DFT results

K$_2$Na$_2$HgAs$_2$(11$\bar{2}$0) slab [R$\bar{3}$m], d$_{slab}$ = 8.0 Å by PBEsol → surface energy 0.29 J/m2